Calculated properties

When the (10-13) surface of trigonal ScZr2N3 in No. 164 is calculated with DFT (r2SCAN), the vacuum work function is 2.28 eV.

We ran DFT (r2SCAN) on the (103) surface of tetragonal RhSn4 in No. 142 and found that its vacuum work function is 4.34 eV.

When the (001) surface of tetragonal Pd2AlTe in No. 129 is calculated with DFT (r2SCAN), the vacuum work function is 4.99 eV.

We ran DFT (r2SCAN) on the (211) surface of cubic TiNiZn2 in No. 225 (non-spin-polarized) and found that its vacuum work function is 4.28 eV.